Calculated properties

Task: estimate the r²SCAN molecular dynamics result for one impact of a neutral 50 eV Ar atom on α-cristobalite SiO2(101) with 4.9 single silanols per nm² (incident along the normal, on a line that passes 0.60 Å from H 0.1 Å above the top and 1.31 Å from O 0.3 Å below the top, slab at 0 K) (remark: the slab is thin for this impact; one trajectory, not a mean).
Answer: max. Ar depth relative to the highest host atom (positive below, negative above) 4.97 Å

Q: What does r²SCAN+rVV10//rev-vdW-DF2 give for the reaction Ru(PhEt)(chd)* → Ru(chd)* + PhEt* on Ru(10-15) precovered with 5.9 NH per nm² (1.69 nm² cell, PhEt: ethylbenzene, chd: 1,3-cyclohexadiene) (remark: the same calculation in rev-vdW-DF2 missed its lab check on clean surfaces' barriers; a bond is so stretched that an adsorbate may be little more than its pieces; the layer rearranges into a higher form than its reference, and a lower one may exist; an adsorbate's ring lies on the surface, and has nearly left its metal; it may split as it lands; the search may have missed a lower arrangement of the layer)?
A: The activation energy from the adsorbed reactant is 0.46 eV.

Q: What does HSE06 on r²SCAN+rVV10 geometries give for monoclinic (P21/c) ZrO2 with Ga on 6.25% of the cation sites and compensating vacancies on 1.56% of the O sites (clamped to the polar phase's (001) plane at -3% biaxial strain, in its own lowest orientation, one quasi-random Zr30Ga2O63 cell) (remark: not checked against measurements)?
A: The shift of the highest occupied level from its position in the polar Pca2_1 film, using anion alignment is -0.09 eV and the ΔE_CBM vs polar Pca21 film (anion alignment) is -0.22 eV.

Task: estimate the r²SCAN+rVV10 result for H/NbN(100) with 15.5 H atoms nm⁻² adsorbed on the originally clean surface (0.78 nm² supercell) (remark: a rebuilt layer, which a real surface needn't reach).
Answer: mean atoms-in-molecules (AIM) charge by Bader partitioning for added H with N coordination number 1 0.41 e and mean H-N bond distance for added H coordinated to 1 N 1.019 Å

Q: What does DFT (r2SCAN) give for an O atom (bonded to 4 In; 3.11 Å from the defect) at an O vacancy (charge +2; the missing O was bonded to 3 In; nearest metals In at 2.1 Å, In at 2.2 Å, In at 2.5 Å, In at 3.4 Å and In at 3.8 Å) in amorphous In2O3 (remark: such values missed their lab check; a learned potential made the glass)?
A: The ¹⁷O quadrupole coupling constant (C_Q) is 1.50 MHz and the asymmetry parameter of the nuclear quadrupole interaction is 0.72.

Q: What does DFT (r2SCAN) give for AlAs in F-43m (in compression along [100], other stresses relaxed)?
A: The compressive load per unit instantaneous area at 12% axial shortening is 6.96 GPa, the compressive load per unit instantaneous area at 14% axial shortening is 7.64 GPa, the compressive load per unit instantaneous area at 16% axial shortening is 8.25 GPa, the compressive load per unit instantaneous area at 18% axial shortening is 8.81 GPa, the compressive load per unit instantaneous area at 20% axial shortening is 9.33 GPa and the compressive load per unit instantaneous area at 22% axial shortening is 9.70 GPa.

Q: What does DD-PBE0 on HSE06 geometries give for Ti on Mg's site next to a vacancy of Mg in MgO in Fm-3m (charge +2, spin 1, about C2v symmetry, nucleus: Ti with 6 O at 1.88 to 2.10 Å, part of the defect, 4.58 Å from the atom with the most spin) (remark: not checked against measurements; HSE06, which gave the structure, may spread the hole too far)?
A: The quadrupole coupling constant eQV_zz/h for titanium-47 is -13.6 MHz.

Task: estimate the optB88-vdW//rev-vdW-DF2 result for Hf(HBr)N adsorbed on Hf/N-terminated HfN(100) (remark: the same calculation in rev-vdW-DF2 missed its lab check).
Answer: formation energy relative to Hf(s), HBr(g), NH₃(g) and H₂(g) -0.35 eV

Task: estimate the HSE06 + a hydrogenic model with r²SCAN's band mass result for Agᵢ in 1T-hafnium disulfide in P3̄m1 (remark: a lower state may be missing; less sure for a partly filled d or f shell; this method missed its lab check).
Answer: E(+1/0) - E_VBM 1.84 eV and E_CBM - E(+1/0) 0.02 eV

Task: estimate the DFT (r2SCAN) result for a Ga atom (bonded to 4 O; 2.06 Å from the defect) at an O vacancy (charge 0; the missing O was bonded to 3 Ga; nearest metals Ga at 1.5 Å, Ga at 1.9 Å, Ga at 2.1 Å, Zn at 3.2 Å and Zn at 3.6 Å) in amorphous Ga-Zn oxide (Ga:Zn = 1:1) (remark: such values missed their lab check; a learned potential made the glass; includes a lasting rearrangement of the glass).
Answer: NQCC C_Q for Ga-71 -13.8 MHz and asymmetry parameter of the nuclear quadrupole interaction 0.10

Task: estimate the r²SCAN+rVV10 result for hexafluoroacetylacetone (enol) adsorbed on Ge(100)-(2×1), with one OH and one H on each dimer, and every OH on the same side of the row (molecular adsorbate, areal density 0.78 nm⁻²) (remark: at best metastable, as a reacted form is lower in r2SCAN+rVV10).
Answer: shortest donor-H-to-acceptor distance in O-H···O hydrogen bonds from the surface 1.86 Å and largest change in d(C–F) from the free to the adsorbed molecule 0.014 Å

Task: estimate the DFT (r2SCAN) result for MoSi2 in P6222 (C40 structure, in tension along [0001], other stresses relaxed) (remark: treated as a metal, though r2SCAN gives it a small gap; past the first instability in r2SCAN).
Answer: lowest phonon frequency at 15% tensile strain (small-supercell wavevectors, translational modes excluded, negative if imaginary) -0.77 THz and lowest phonon frequency at 22.5% tensile strain (small-supercell wavevectors, translational modes excluded, negative if imaginary) -4.96 THz

Task: estimate the r²SCAN on r²SCAN+rVV10 geometries result for a C atom (in C2H6N; bonded to 3 H and N; one of 2 alike) of reacted Hf(NMe2)4 (split into C6H18HfN3 (on O and Ti) and C2H6N (on Ti)) on pristine rutile TiO₂(110) (adsorbate coverage of 0.87 per nm²) (remark: other products may be lower).
Answer: ground-state Bader charge of C 0.33 e, Q_Bader of C (final state, incl. core-hole charge) -0.73 e, Bader electron gain ΔN of the adsorbate in response to core ionization (overestimates the transferred charge) 0.25 and initial-state C 1s CLS range over like atoms (max − min) 0.08 eV

Task: estimate the r²SCAN ΔSCF on r²SCAN+rVV10 geometries result for a surface Si atom (bonded to N and 2 Si, and to O of the adsorbate; 1.5 Å below the adsorbate-free surface's top heavy atom) beside reacted hexafluoroacetylacetone (enol) (inserted into a surface Si-Si bond) on Si(100)-(2×1) with one NH₂ and one H coadsorbed on each dimer in a non-alternating arrangement along the row (adsorbate coverage of 0.85 per nm²) (remark: its lab check passed, but had no case like this; other products may be lower).
Answer: E_B(Si 2p3/2) (adsorbate-free surface E_vac = 0, calibrated to one experimental line) 104.91 eV, E_B(Si 2p3/2) − E_B(substrate Si 2p3/2) 1.66 eV, initial-state component of the Si 2p3/2 binding energy shift with respect to the substrate line 0.98 eV and relaxation contribution to the Si 2p3/2 chemical shift with respect to the substrate peak 0.68 eV

Task: estimate the r²SCAN+rVV10 result for layered hexagonal Al₀.₇₅Sc₀.₂₅N co-doped with 4.17 cat% Ca and 4.17 cat% Hf, held flat (no applied stress, one SQS realization with cell contents Al₃₂Sc₁₂Hf₂Ca₂N₄₈).
Answer: average Bader charge of Al 2.51 e, average Bader charge of Hf 2.35 e, average Bader charge of Sc 1.88 e, average Bader charge of Ca 1.39 e and average Bader charge of N -2.30 e

Task: estimate the HISS result for interstitial C near SiO₂ on the (0001)/(000-1) faces of 4H-SiC, model 3 (a-SiO₂/4H-SiC(0001̄) (C face), interface 2, 0.6 Å into the a-SiO₂, q = +2: 1 C + 1 O neighbours, q = -2: 1 C + 1 H + 1 O + 1 Si neighbours) (remark: one site in one model; one charge is only metastable; includes a wider rearrangement of the stack; a charge may be bound only by the small cell; the same calculation in HSE06 missed its lab check).
Answer: trap energy E_T − E_V for the 0/-1 transition, with E_V of 4H-SiC 4.16 eV

Task: estimate the DD-PBE0 on HSE06 geometries result for the S(N)–Hᵢ complex in boron nitride in F4̄3m (q = +1, S = 1/2, approximate Cs symmetry) (remark: this charge is never the stable one).
Answer: total spin population on the B atoms 0.56 electrons, total spin population on the H atoms 0.14 electrons, total spin population on the N atoms 0.27 electrons and total spin population on the S atoms 0.04 electrons

Task: estimate the LAK on r²SCAN geometries result for an O atom (neighbours Ga at 1.81 Å (which has 4 O), Ga at 1.86 Å (4 O), In at 2.12 Å (6 O); 2.06 Å from the defect) at an O vacancy (charge +2; the missing O was bonded to 1 In and 2 Ga; nearest metals Ga at 2.3 Å, Ga at 2.4 Å, In at 2.6 Å, Zn at 2.8 Å and Ga at 3.1 Å) in amorphous In-Ga-Zn-O (In:Ga:Zn = 2:3:1) (remark: such values missed their lab check; a learned potential made the glass; includes a lasting rearrangement of the glass).
Answer: ¹⁷O quadrupole coupling constant (C_Q) 4.61 MHz and asymmetry parameter of the nuclear quadrupole interaction 0.54

Q: What does r²SCAN ΔSCF on r²SCAN+rVV10 geometries give for a Si atom (bonded to 2 F, and to O of the surface) of intact adsorbed SiF2 on bare alpha-Al₂O₃ (0001) (adsorbate coverage of 0.73 per nm²) (remark: not checked against measurements; partly dissociated, with a bond stretched by over 18%; at best metastable, as a reacted form is lower)?
A: The shift in Si 2p3/2 core ionisation energy relative to silicon attached to 2 F in SiF₂ gas is -2.76 eV, the initial-state part of BE(Si 2p3/2) − BE(2p3/2 of Si bonded to 2 F in SiF₂ gas) is -0.50 eV and the core-hole screening part of the Si 2p3/2 CLS relative to Si coordinated to 2 F in an isolated SiF₂ molecule is -2.26 eV.

Q: What does HSE06 on r²SCAN+rVV10 geometries give for polar orthorhombic (Pca21) HfO₂ with Sn on 6.25% of the cation sites ((001) film, 0% biaxial strain, Hf₃₀Sn₂O₆₄ SQS cell, homogeneous polarization switching via Pbcm with O crossing the cation planes) (remark: not checked against measurements)?
A: The ferroelectric switching barrier is 199.2 meV per formula unit.

Q: What does PBEsol on rescaled r²SCAN geometries give for F trapped at a vacancy of C in W2C in P-31m (the lowest of the inequivalent C sites, F next to 6 W and 1 C) (remark: not checked against measurements; includes the vacancy's move to another kind of site)?
A: The ZPE-uncorrected E_bind(F_i–vacancy) with attraction taken as positive is -0.01 eV and the trapping energy of interstitial fluorine at the vacancy (positive if trapping is favourable, including r2SCAN zero-point energy) is -0.02 eV.

Task: estimate the binary-encounter-Bethe (BEB) theory on G0W0 levels//ωB97X-D3(BJ) result for gaseous SiBr (name: bromosilylidyne radical) (remark: not checked against measurements).
Answer: Maxwellian electron-impact ionization rate coefficient at T_e = 2 eV 6.9e-16 m³/s, Maxwellian electron-impact ionization rate coefficient at T_e = 3 eV 4e-15 m³/s, Maxwellian electron-impact ionization rate coefficient at T_e = 5 eV 1.9e-14 m³/s and Maxwellian electron-impact ionization rate coefficient at T_e = 10 eV 7.9e-14 m³/s

Q: What does LAK with a full core hole on r²SCAN geometries give for an O atom (neighbours Zn at 1.97 Å (which has 4 O), In at 2.10 Å (6 O), In at 2.14 Å (5 O), In at 2.40 Å (6 O)) in In-Zn-O in the amorphous phase (In:Zn at. ratio 1:2) (defect-free quenched configuration #1, spectral broadening 1 eV, measured ZnO peak used as the energy calibration standard) (remark: such values missed their lab check; a learned potential made the glass)?
A: The O K-edge absorption onset at a cross section of 0.25 Mb is 531.73 eV, the O K-edge absorption centroid position in the 528–548 eV window is 538.45 eV, the O K-edge XAS peak position (1st of 3 peaks) is 533.4 eV, the photon energy of O K-edge absorption peak 2 of 3 is 537.2 eV and the energy of the 3rd of 3 absorption maxima at the oxygen K edge is 544.0 eV.

Task: estimate the hybrid DFT (HSE06) result for Al on Zr's site next to N on O's site in HfZrO4 in Pc (polar orthorhombic phase, Hf and Zr in alternate (001) planes, charge +3, spin 1/2, on the O site with 1 Hf and 2 Zr at a mean 2.11 Å, about C1 symmetry, nucleus: Zr with 7 O at 2.09 to 2.30 Å, 3.01 Å from the atom with the most spin) (remark: the isotropic part is numerically unsure by about 3 MHz; the isotropic part lacks core polarization).
Answer: isotropic ⁹¹Zr HFCC -3.74 MHz